First-principles data

compound  case  theory  remark  dissociation energy at 0 K [eV]
Sn(OH)⁺ + F dissociation pathway of isolated SnF(OH)⁺  -  ωB97M-V//ωB97X-D3(BJ)  not checked against measurements  1.77
WOCl$_4$⁻ + AsH$_3$ dissociation channel of gas-phase WOCl$_4$(AsH$_3$)⁻  -  ωB97M-V//ωB97X-D3(BJ)  not checked against measurements; far from the other functionals  0.17
gas-phase reaction AlH$_2$I⁻ → AlH$_2$ + I⁻  -  ωB97M-V//ωB97X-D3(BJ)  not checked against measurements  1.46
gas-phase dissociation GaMe2(OiPr)⁻ → GaMe2 + OiPr⁻  -  ωB97M-V//ωB97X-D3(BJ)  not checked against measurements  2.40
gas-phase dissociation pyridazine⁺ → C4H3N2 (SMILES [c]1ccnnc1) + H⁺  -  ωB97M-V//ωB97X-D3(BJ)  not checked against measurements  9.66
gas-phase reaction SeBr$_3$⁻ → SeBr$_2$ + Br⁻  -  ωB97M-V//ωB97X-D3(BJ)  not checked against measurements  1.25
unimolecular decomposition of the free MnCl(CO)2 cation to Cl + Mn(CO)2⁺  -  ωB97M-V//ωB97X-D3(BJ)  not checked against measurements  3.75
the gas-phase dissociation RhF2(OH)⁻ → RhF(OH)⁻ + F  -  ωB97M-V//ωB97X-D3(BJ)  not checked against measurements  3.87
the gas-phase dissociation Sn(vinyl)⁺ → Sn⁺ + C2H3  -  ωB97M-V//ωB97X-D3(BJ)  not checked against measurements  3.00
gas-phase dissociation Mo(NtBu)Cl⁻ → MoCl⁻ + NtBu  -  ωB97M-V//ωB97X-D3(BJ)  not checked against measurements; a ground state's spin is unsure  4.75
the gas-phase dissociation MoO2Cl2(SMe2)⁻ → MoO2Cl(SMe2)⁻ + Cl  -  ωB97M-V//ωB97X-D3(BJ)  not checked against measurements  4.02
gas-phase dissociation n-C5H12⁺ → CH3CHCH2CH2CH3⁺ + H  parent molecule: pentane  ωB97M-V//ωB97X-D3(BJ)  not checked against measurements  1.11
gas-phase reaction TaHF$_3$⁻ → TaF$_3$ + H⁻  -  ωB97M-V//ωB97X-D3(BJ)  not checked against measurements  3.04
gas-phase dissociation [(MgBr2)2]⁺ → MgBr2⁺ + MgBr2  -  ωB97M-V//ωB97X-D3(BJ)  not checked against measurements  2.37
W(CO)$_3$(PH$_3$)⁻ + CO dissociation channel of gas-phase W(CO)$_4$(PH$_3$)⁻  -  ωB97M-V//ωB97X-D3(BJ)  not checked against measurements  2.13
gas-phase dissociation WPhCl5⁺ → WPhCl4⁺ + Cl  -  ωB97M-V//ωB97X-D3(BJ)  not checked against measurements  1.04